DFT results

otherwise hydrogen-terminated 4H-SiC(0001) surface with steps one bilayer high, reaction BH3(g) → BH2* + H* (dissociative adsorption; BH2 goes to the C atom and H to the Si atom) at an atom of a step's edge and a top atom bonded to it (bare C and bare Si), surface cell area 2.62 nm² / rev-vdW-DF2//r2SCAN+rVV10 (remark: not checked against measurements; the adsorbed state is at another site) / adsorption energy before reaction (negative if bound): -1.10 eV
Si(111) covered by 1 ML F (one per top Si atom), etch step (*Si)3Si• + HBr(g) → (*Si)3SiBr + H(g) (the dangling bond taking Br from HBr), surface unit cell of 1.15 nm² / RPBE//r2SCAN+rVV10 (remark: not checked against measurements) / adsorption energy before reaction (negative if bound): 0.01 eV / reaction energy (from the separated reactants to the separated products): 0.64 eV / reaction energy (from the separated reactants to the adsorbed products, before desorption): 0.68 eV / desorption energy of the gaseous product: -0.04 eV
α-cristobalite SiO₂(101) terminated by 4.9 non-geminal single silanol groups per nm², reaction O-SiMe3* + [AlMe2(OiPr)]2 → O-Al2Me3(OiPr)2* + SiMe4 (inhibitor's displacement; following O-H* + SiMe3(NMe2) → O-SiMe3* + HNMe2; the grafted Si is bonded to one O of the surface), surface cell area 1.63 nm² / r2SCAN+rVV10 (remark: not checked against measurements) / adsorption energy before reaction (negative if bound): -0.95 eV / reaction energy (from the separated reactants to the separated products): -0.99 eV / reaction energy (from the separated reactants to the separated products, at the best site found): -1.07 eV / reaction energy (from the separated reactants to the adsorbed products, before desorption): -1.26 eV / desorption energy of the gaseous product: 0.26 eV
β-Si3N4(0001) with 6.0 F and 6.0 NH per nm², ligand transfer F* + HCl → Cl* + HF, which hands Cl to a top Si atom (originally bonded to 3 N and 1 F), 1.50 nm² cell / HSE06-D3(BJ)//r2SCAN+rVV10 (remark: not checked against measurements) / adsorption energy before reaction (negative if bound): -0.28 eV / reaction energy (from the separated reactants to the separated products): 0.48 eV / reaction energy (from the separated reactants to the adsorbed products, before desorption): 0.28 eV / desorption energy of the gaseous product: 0.20 eV
otherwise Cl-covered Si(001)-2×1, reaction C2H4(g) → C2H4* (addition to dangling bonds; one C atom bonds to each site) at the two atoms of one dimer (bare Ge and bare Ge), 2.36 nm² cell / rev-vdW-DF2//r2SCAN+rVV10 (remark: not checked against measurements) / adsorption energy before reaction (negative if bound): -0.89 eV / reaction energy (from the separated reactants to the product): -1.43 eV
otherwise H-terminated GaN(0001), reaction GaCH3(g) + NH2* → NH(GaH(CH3))* (insertion in a surface bond) at a surface Ga atom, θ(H) = 3/4, H adsorbed on a neighbouring Ga atom, in-plane cell area 1.05 nm² / RPBE//r2SCAN+rVV10 (remark: not checked against measurements; the surface rearranged as it relaxed) / adsorption energy before reaction (negative if bound): -2.09 eV / reaction energy (from the separated reactants to the product): -1.21 eV
monolayer h-BN, etch step F2(g) → F (near the surface, with no covalent bond to it) + F (on 1 B) (F2 breaking its F-F bond), 1.35 nm² cell / rev-vdW-DF2//r2SCAN+rVV10 (remark: not checked against measurements) / adsorption energy before reaction (negative if bound): -0.38 eV
m-HfO₂(001) surface hydroxylated with 7.6 bridge-bonded OH per nm², reaction O-H* + HfCl4 → O-HfCl3* + HCl (first ligand exchange), surface cell area 1.06 nm² / r2SCAN+rVV10 (remark: not checked against measurements) / adsorption energy before reaction (negative if bound): -2.85 eV / reaction energy (from the separated reactants to the separated products): -1.56 eV / reaction energy (from the separated reactants to the separated products, at the best site found): -2.07 eV / reaction energy (from the separated reactants to the adsorbed products, before desorption): -2.07 eV / desorption energy of the gaseous product: 0.51 eV
2×1-reconstructed clean Ge(001) surface at −1.5% biaxial in-plane strain, reaction SiH2Cl2(g) → SiH2Cl* + Cl* (dissociative adsorption; the two halves go to facing atoms of two dimer rows) at whichever two nearby dimer atoms give the lowest path (bare Ge and bare Ge), surface cell area 2.48 nm² / r2SCAN+rVV10 (remark: not checked against measurements) / adsorption energy before reaction (negative if bound): -0.43 eV / reaction energy (from the separated reactants to the product): -1.16 eV / reaction energy (from the separated reactants to the product, at the best site found): -1.21 eV
H-covered diamond(111), reaction H(g) + H* → H2(g) (abstraction by a radical) at a surface C atom, surface cell area 0.88 nm² / rev-vdW-DF2//r2SCAN+rVV10 (remark: not checked against measurements) / adsorption energy before reaction (negative if bound): -0.14 eV / reaction energy (from the separated reactants to the separated products): -0.31 eV / reaction energy (from the separated reactants to the adsorbed products, before desorption): -0.38 eV / desorption energy of the gaseous product: 0.07 eV
amorphous InGaZnO₄ with an OH coverage of 6.9 nm⁻², etch step *Zn + *OH + HI(g) → *Zn-I + H2O(g) (HI turning OH into H2O, with its I going to Zn), surface unit cell of 1.16 nm² / rev-vdW-DF2//r2SCAN+rVV10 (remark: not checked against measurements; one patch of a glass that a learned potential made; the surface is metastable, as it has a lower form) / adsorption energy before reaction (negative if bound): -0.41 eV / reaction energy (from the separated reactants to the separated products): -0.96 eV / reaction energy (from the separated reactants to the adsorbed products, before desorption): -1.02 eV / desorption energy of the gaseous product: 0.07 eV
chlorine-covered silicon (001)-2×1 surface with a single subsurface phosphorus atom immediately under the reacting site, reaction GeH4(g) + Cl* → H* + GeH3Cl(g) (exchange with a surface group; the two bonds swap partners) at a surface Si atom, surface cell area 2.36 nm² / r2SCAN+rVV10 (remark: not checked against measurements) / adsorption energy before reaction (negative if bound): -0.14 eV / reaction energy (from the separated reactants to the separated products): 0.27 eV / reaction energy (from the separated reactants to the adsorbed products, before desorption): 0.38 eV